Computed values

r²SCAN with HSE06's shift gives amorphous Al50Si36Ca14 oxynitride with 6% N (remark: a learned potential made the glass) a calculated Tauc gap of 5.86 eV and a refractive index at 633 nm of 1.648. r²SCAN with HSE06's shift gives Si27.2Mg15.3O32.7N24.7 glass (remark: a learned potential made the glass) a calculated Tauc gap of 5.20 eV and a refractive index at 633 nm of 1.771. r²SCAN with HSE06's shift gives niobium aluminum zirconium silicon oxide glass (Nb0.35Al0.33Zr0.19Si0.13O2.01) (remark: a learned potential made the glass) a calculated Tauc gap of 4.40 eV and a refractive index at 633 nm of 1.928. r²SCAN with HSE06's shift gives silicon boron zinc potassium oxide glass (Si0.48B0.18Zn0.18K0.16O1.49) (remark: a learned potential made the glass) a calculated Tauc gap of 5.06 eV and a refractive index at 633 nm of 1.506.